Simulation summary

HSE06 with r2SCAN's spin-orbit shift gives SnS2 on SiH (remark: unreliable, as it has next to no gap) a theoretical energy gap of SiH of 2.91 eV and a theoretical energy gap of SnS₂ of 2.46 eV.
HSE06 with r2SCAN's spin-orbit shift gives MoTeS/WTe₂ bilayer (remark: unreliable, as it has next to no gap) a theoretical energy gap of WTe₂ of 1.14 eV and a theoretical energy gap of MoTeS of 1.49 eV.
HSE06 with r2SCAN's spin-orbit shift predicts that ZrSSe/WSSe bilayer has a theoretical energy gap of WSSe of 1.90 eV and a theoretical energy gap of ZrSSe of 1.38 eV.
HSE06 with r2SCAN's spin-orbit shift gives PtTeSe/MoSe₂ bilayer a theoretical energy gap of MoSe₂ of 1.79 eV and a theoretical energy gap of PtTeSe of 1.13 eV.
HSE06 with r2SCAN's spin-orbit shift gives PtSeTe/WSe₂ bilayer a theoretical energy gap of WSe₂ of 1.72 eV and a theoretical energy gap of PtSeTe of 1.13 eV.
HSE06 with r2SCAN's spin-orbit shift predicts that ZrSe₂/MoTe₂ bilayer has a theoretical energy gap of MoTe₂ of 1.37 eV and a theoretical energy gap of ZrSe₂ of 1.08 eV.
HSE06 with r2SCAN's spin-orbit shift gives WTeSe/PdSe₂ bilayer a theoretical energy gap of PdSe₂ of 2.25 eV and a theoretical energy gap of WTeSe of 1.49 eV.
HSE06 with r2SCAN's spin-orbit shift predicts that PtS₂/GaS bilayer has a theoretical energy gap of GaS of 3.30 eV and a theoretical energy gap of PtS₂ of 2.62 eV.
HSE06 with r2SCAN's spin-orbit shift gives Mo₀.₅W₀.₅Te₂/WS₂ bilayer a theoretical energy gap of WS₂ of 2.04 eV and a theoretical energy gap of Mo₀.₅W₀.₅Te₂ of 1.29 eV.
HSE06 with r2SCAN's spin-orbit shift gives ZrS₂/HfSeS bilayer a theoretical energy gap of HfSeS of 1.41 eV and a theoretical energy gap of ZrS₂ of 1.98 eV.
HSE06 with r2SCAN's spin-orbit shift predicts that PtO2 on TeO2 has a theoretical energy gap of TeO₂ of 3.67 eV and a theoretical energy gap of PtO₂ of 3.43 eV.
HSE06 with r2SCAN's spin-orbit shift predicts that Bi₂Te₂Se/WSe₂ bilayer has a theoretical energy gap of WSe₂ of 1.72 eV.
HSE06 with r2SCAN's spin-orbit shift predicts that In2Se3-oct/BiTeBr bilayer has a theoretical energy gap of BiTeBr of 1.41 eV and a theoretical energy gap of In₂Se₃-oct of 1.50 eV.
HSE06 with r2SCAN's spin-orbit shift gives WSSe/PtSTe bilayer a theoretical energy gap of PtSTe of 1.23 eV and a theoretical energy gap of WSSe of 1.90 eV.
HSE06 with r2SCAN's spin-orbit shift gives PtSSe/MoTe₂ bilayer a theoretical energy gap of MoTe₂ of 1.37 eV and a theoretical energy gap of PtSSe of 2.11 eV.
HSE06 with r2SCAN's spin-orbit shift gives WSe₂/Mo₀.₅W₀.₅Te₂ bilayer a theoretical energy gap of Mo₀.₅W₀.₅Te₂ of 1.29 eV and a theoretical energy gap of WSe₂ of 1.72 eV.
HSE06 with r2SCAN's spin-orbit shift gives ZrSSe/PdSe₂ bilayer a theoretical energy gap of PdSe₂ of 2.25 eV and a theoretical energy gap of ZrSSe of 1.38 eV.
HSE06 with r2SCAN's spin-orbit shift gives SnS₂/SnSe₂ bilayer a theoretical energy gap of SnSe₂ of 1.45 eV and a theoretical energy gap of SnS₂ of 2.46 eV.
HSE06 with r2SCAN's spin-orbit shift gives PtSe₂/ZrS₂ bilayer a theoretical energy gap of ZrS₂ of 1.98 eV and a theoretical energy gap of PtSe₂ of 1.74 eV.
HSE06 with r2SCAN's spin-orbit shift predicts that HfS2 on TeO2 has a theoretical energy gap of TeO₂ of 3.67 eV and a theoretical energy gap of HfS₂ of 2.01 eV.
HSE06 with r2SCAN's spin-orbit shift gives In2Se3-oct on GaSe a theoretical energy gap of GaSe of 2.98 eV and a theoretical energy gap of In₂Se₃-oct of 1.50 eV.
HSE06 with r2SCAN's spin-orbit shift gives SnS₂/arsenene bilayer a theoretical energy gap of arsenene of 2.12 eV and a theoretical energy gap of SnS₂ of 2.46 eV.
HSE06 with r2SCAN's spin-orbit shift predicts that In2Se3-tet/SiH bilayer has a theoretical energy gap of SiH of 2.91 eV and a theoretical energy gap of In₂Se₃-tet of 1.50 eV.
HSE06 with r2SCAN's spin-orbit shift gives WS₂/PtSTe bilayer a theoretical energy gap of PtSTe of 1.23 eV and a theoretical energy gap of WS₂ of 2.04 eV.